Calculated properties

We ran rev-vdW-DF2 on Sn2Ti2SSe7 (P3m1) (+2.4% uniaxial strain along [11-20]) and found that its V/N is 24.0 Å³ per atom.
When WMoSTe3 (P3m1) (+2.4% uniaxial strain along [1-100]) is calculated with rVV10 (remark: doubtful: the gap is so narrow that the bands may be crossed or inverted), the computed lowest direct bandgap is 0.225 eV.
We ran EAM (force field) on Mo (under uniaxial strain of +1.2% in the [111] direction) and found that its strain energy is 2.001 meV atom⁻¹ and its stress along the uniaxial loading direction (positive for tension) is 3.377 GPa.
We ran r2SCAN on La3AgGeS7 (P63) (+1% biaxial strain in the (0001) plane) and found that its computed lowest direct bandgap is 2.436 eV. Experimentally, unstrained La3AgGeS7 (hexagonal, P63) has a band gap of 2.5 eV.
When NaAgCrO3 (Fddd) is calculated with PBE+U, the total magnetic moment per atom is 0.00 Bohr magnetons per atom.
When Co3NiSi4 (R3) (external pressure of 3 GPa) is calculated with RPBE, the density of states within about 0.2 eV of the Fermi energy is 0.387 states/eV per atom.
When CdZn5S5Se (P3m1) (-1% (11-20) biaxial strain) is calculated with PBE+D3, the strain energy is 1.600 meV atom⁻¹ and the average in-plane normal stress (+ tensile, − compressive) is -1.241 GPa.
When ordered NbAs0.5P0.5 (Pc) (-1.5% (001) biaxial strain) is calculated with PBEsol, the strain energy is 8.019 meV atom⁻¹ and the average in-plane normal stress (+ tensile, − compressive) is -5.304 GPa.
We ran PBE on Ho3Fe2Rh2Ge4 (Immm) and found that its V/N is 18.3 Å³ per atom.
We ran PET-OMAD-S (machine-learned potential) on Cs2PdCl6 (Fm-3m) and found that its V/N is 29.2 Å³ per atom.
We ran HSE06@PBE on KBiO2 (R-3m) (at 2.5 GPa) and found that its computed band-gap energy is 1.87 eV.
We ran PBEsol on InAlPAs (Pm) and found that its effective mass of electrons is 0.09 m_e.
We ran r2SCAN on SrBaHfTiO6 (P4/mmm) and found that its E_form is -3.59 eV per atom.
When HfZrRuN3 (P-3m1) is calculated with MACE-MPA-0 (machine-learned potential), the lowest zone-center optical phonon frequency (negative if imaginary) is -305.8 cm⁻¹.
When ZrTiVN3 (P3m1) (cell parameters taken from ZrTiNbN3) is calculated with rSCAN, the density of states within about 0.2 eV of the Fermi energy is 0.529 states/eV per atom.
When K2NiF4-type Ba2RuO4 (I4/mmm) (-1% uniaxial strain along [100]) is calculated with MACE-MPA-0 (machine-learned potential), the strain energy is 0.465 meV atom⁻¹ and the stress along the uniaxial loading direction (positive for tension) is -0.943 GPa.
We ran r2SCAN on MgZn2Te3 (Cm) (ε = +3% along [100], all other strain components zero) and found that its mean nearest-neighbour (NN) spacing is 2.697 angstrom, its d_min(Mg–first shell) is 2.769 angstrom and its longest Mg bond length in the first coordination shell is 2.840 angstrom.
When fluorite-type SnO2 (Fm-3m) is calculated with PET-OMat-S (machine-learned potential), the shear modulus (VRH average) is 44.00 GPa, the modulus of elasticity (Hill average) is 121.8 GPa, the elastic stiffness constant C11 is 433.6 GPa, the elastic stiffness constant C12 is 45.91 GPa and the elastic stiffness constant C44 is 4.67 GPa. In the lab, SnO2 (P42/mnm) shows a shear modulus of 101.7 GPa and a Young's modulus of 230 GPa (typical, dense ceramic).
We ran TPSS on L12 NbRu3 and found that its E_form is -0.10 eV per atom.
When ZrSiN2O (Cm) is calculated with PBE, the ρ is 3.721 g/cc, the mean nearest-neighbour (NN) spacing is 1.786 angstrom, the cell length a is 5.544 angstrom, the b-axis length is 9.889 angstrom, the unit-cell edge length c is 5.394 angstrom and the β (conventional cell) is 99.66 deg.
We ran GFN1-xTB (tight binding) on Co3PtSi8 (Cmmm) and found that its lowest zone-center optical phonon frequency (negative if imaginary) is -35.55 cm⁻¹.
We ran SevenNet-l3i5 (machine-learned potential) on Sb2B3N5 (R3m) (-2% uniaxial strain along [0001]) and found that its strain energy is 4.398 meV atom⁻¹ and its stress along the uniaxial loading direction (positive for tension) is -6.785 GPa.
We ran PBE on SbAl5P3As3 (Cm) and found that its mh* (harmonic average over directions) is 0.402 m_e.
We ran PBE+U on RbLaMnO3 (C2/m) and found that its maximum spin magnetic moment on a single atom is 4.470 Bohr magnetons.